Task: estimate the r2SCAN result for the (30-31) surface of LaPd5 in P6/mmm.
Answer: surface energy σ 1.45 J m-2

Q: What does r²SCAN, against HSE06's band edges give for manganese on the antimony site (MnSb) in Ag3SbS4 in Pmn21?
A: The acceptor level above the VBM is 1.00 eV and the min(E_T − E_V, E_C − E_T) for the deepest defect level is 0.19 eV.

Task: estimate the r²SCAN+rVV10 result for Ta2Te in P4/nmm.
Answer: sliding energy barrier 3.70 meV Å⁻² and sliding energy barrier (higher value if there are two interlayer gaps) 3.70 meV Å⁻²

Task: estimate the r2SCAN result for BaGd2O4 in Pnma.
Answer: magnetic moment per atom 0.00 μB per atom

Task: estimate the r2SCAN result for Sm2GeO2(BO3)2 (1 0 0) in C2/c (remark: 4f levels left out).
Answer: VBM depth below vacuum 7.32 eV

Task: estimate the r²SCAN+rVV10 result for the (11-1) surface of Sr2Rh2Sb in C2/c.
Answer: surface energy σ 0.96 J m-2

Task: estimate the r²SCAN+rVV10 result for Cu2HgSiTe2S2 in C2.
Answer: enthalpy of formation -0.28 eV/atom

Task: estimate the r2SCAN result for scheelite-type SrMoO4.
Answer: enthalpy of formation -2.77 eV/atom
In experiments on it, the formation enthalpy is -370 kcal/mol (298 K).

Q: What does PBEsol give for a dilute solid solution of bismuth in ordered Hf1.5Zr0.5N in C2/m?
A: The solution energy of Bi relative to its pure element is 2.12 eV, the E_sol(Bi) at the solubility limit is 2.97 eV and the misfit volume of Bi is 6.5 Å³.

Task: estimate the r²SCAN+rVV10 result for NaNbS2 in P63/mmc.
Answer: magnetic moment per atom 0.00 μB per atom

Q: What does r²SCAN+rVV10 give for Ca2Ga2S5 in P-3m1?
A: The B_0 is 43 GPa.

Task: estimate the r²SCAN+rVV10 result for In5Sn2Bi5 (1 1 2) in C2/m (remark: perhaps lowered by a distortion).
Answer: surface energy σ 0.44 J m-2

Task: estimate the r²SCAN+U result for Ba8ScCr7F40 in P1.
Answer: modulus of elasticity in shear 25 GPa and tensile modulus 64 GPa

Q: What does r2SCAN give for Tm3InN in Pm-3m?
A: The modulus of elasticity in shear is 78 GPa and the tensile modulus is 186 GPa.

Q: What does r2SCAN give for CdZn4O5 in I-4m2?
A: The calculated smallest direct band-gap energy E_g,dir is 0.72 eV.

Q: What does r²SCAN+rVV10 give for CuCd4Se5 in I-4m2?
A: The cell volume per atom is 26.5 Å3/atom.